DFT results

[HSE06+SOC] As in a void of the film (site 2, with 2 Ti, 2 Ge and 3 Si as neighbours) at a contact of amorphous Ti0.50(Si,Ge)0.50 on Si0.5Ge0.5, sample 5: ΔE_seg (bulk reference) = -1.43 eV, electron barrier height shift = 0.0674 eV
[r²SCAN (VASP, relaxed)] S-on-Ge defect in atomic layer 3 (site 7, next to 2 Ge and 2 Si atoms) of the Si₀.₅Ge₀.₅/amorphous Ti₀.₅₀(Si,Ge)0.50 junction, wide sample 1: ΔE_seg (bulk reference) = -1.64 eV, electron barrier height shift = -0.377 eV, ΔV (doped − undoped) = 2.33 Å3
[PET-MAD (a learned potential)] Si migration along O-Si⁴⁺-O at the Si(001)/SiO₂ interface (model A, around site 31, Si-O-Si angles 161° and 148°): site energy difference (final site minus initial site) = -0.648 eV, diffusion barrier = 0.287 eV
[PET-MAD (a learned potential, unrelaxed)] substitutional arsenic dopant at the amorphous-Ti₀.₅₀Si₀.₅₀-on-Si contact (wide sample 1, atomic layer 1, Si site 7, neighbouring atoms: 4 Ti and 3 Si): ΔE_seg (bulk reference) = 0.0462 eV
[PET-MAD (a learned potential, unrelaxed)] Sb for Ge in the film (site 8, with 3 Ti, 1 Ge and 1 Si as neighbours) at a contact of amorphous Ti0.50(Si,Ge)0.50 on Si0.5Ge0.5, wide sample 6: ΔE_seg (bulk reference) = -0.527 eV
[PET-MAD (a learned potential)] Σ17(334) molybdenum grain boundary with sulfur atoms occupying interstices 1 and 3: segregation energy per defect = -2.04 eV, excess volume per unit grain boundary area = 0.918 Å
[BEEF-vdW (Quantum ESPRESSO)] atomic oxygen on the Pt monolayer supported on Ag(111) at a strain of -3%: O adsorption energy at 1/4 ML coverage = -1.11 eV, adsorption energy of oxygen on increasing the coverage from 1/4 to 1/2 ML = -0.369 eV, differential adsorption energy of oxygen on going from 1/2 to 1 monolayer = 0.879 eV, work function at 1/4 ML relative to the clean surface = -0.12 eV, vertical vibrational frequency of oxygen at a coverage of 1/4 monolayer = 421 cm⁻¹
[PET-MAD (a learned potential, unrelaxed)] aluminum impurity occupying silicon site 4 in plane 5, surrounded by 4 Si, at an amorphous Ti₀.₅₀Si₀.₅₀ contact on silicon (sample 14): ΔE_seg (bulk reference) = -0.217 eV
[HSE06 (CP2K, on a learned potential's structure, auxiliary basis: admm-tz2p)] atom of selenium moving along Si(III)-O-Si(IV) bridge 12 (bridging angle 140°) at the model A interface between (001)-oriented silicon and SiO₂: site energy difference (final site minus initial site) = 0.0218 eV, diffusion barrier = 1.41 eV
[MP2 (Psi4)] insertion reaction of Al(CH₃) with the H₃Si-Br bond: complex binding energy = 10.67 kJ mol⁻¹, energy of the insertion transition state relative to the free reactants = 27.20 kJ mol⁻¹, energy of reaction = -195.23 kJ mol⁻¹
[r²SCAN (VASP)] O₂ on W(110) precovered with 3/4 ML O: ΔE‡(O₂ dissociation) = 0.00 eV, dissociative ΔE_ads of O₂ = -7.52 eV, initial work function before O₂ adsorbs = 5.88 eV
[r²SCAN (VASP)] oxygen on a monolayer of Re on Ru on Re(0001) at -1.3% strain: O adsorption energy at 1/4 ML coverage = -3.72 eV, adsorption energy of oxygen on increasing the coverage from 1/4 to 1/2 ML = -3.54 eV, work function at 1/4 ML relative to the clean surface = 0.10 eV, vertical vibrational frequency of oxygen at a coverage of 1/4 monolayer = 572 cm⁻¹
[PET-MAD (a learned potential)] O* on Rh_ML/Ir(111) after O₂ exposure (1000 L, T = 250 K): E_ads of the last O atoms = -1.22 eV, adsorption energy averaged over all adsorbed O atoms = -2.38 eV
[r2SCAN] Σ5(210) grain boundary in Cu with S at interstitial site 1 (5-fold supercell): segregation energy per defect = -0.95 eV, excess volume per unit grain boundary area = 0.517 Å, specific grain boundary resistance = 0.3201 fΩ m²
[r²SCAN (VASP, relaxed)] Si-site selenium dopant surrounded by 4 Ti and 3 Ge within amorphous Ti₀.₆₂(Si,Ge)0.38 in contact with Si₀.₅Ge₀.₅ (site 1, sample 3): ΔE_seg (bulk reference) = -2.36 eV, electron barrier height shift = -0.0603 eV, ΔV (doped − undoped) = 3.14 Å3
[OrbMol (a learned potential, on PBE0 structures)] reaction in which SiF₂ inserts into the bond between H₃Ge and OSiH₃: complex binding energy = 41.20 kJ mol⁻¹, energy of the insertion transition state relative to the free reactants = -3.88 kJ mol⁻¹, energy of reaction = -221.97 kJ mol⁻¹
[PET-MAD (a learned potential)] (202̄1) GB in Ru with S inserted in interstice 3: segregation energy per defect = 0.0162 eV, boundary energy γ = 0.834 J m-2, excess volume per unit grain boundary area = 0.605 Å
[HSE06 (CP2K, on relaxed structures)] single Li atom hopping along the O–Si⁴⁺–O linkage around site no. 28 (θ(Si–O–Si) = 153°, 134°) at the model B Si(001)–SiO₂ interface subjected to -1.5% strain: formation energy referenced to the atom in crystalline Si = -0.814 eV, site energy difference (final site minus initial site) = -0.119 eV
[LDA (Quantum ESPRESSO, on a learned potential's structure)] a Σ9(221) grain boundary in Rh with Cl in hole 1 and Si in hole 2: segregation energy per defect = -1.39 eV